First-principles data

* amorphous Al$_{0.7}$Y$_{0.3}$O$_{1.09}$N$_{0.27}$/GaN heterojunction: r²SCAN with hybrid band edges (remark: a learned potential made the glass; this method failed a lab check: barrier for electrons) conduction-edge offset (barrier for electrons) 1.552 eV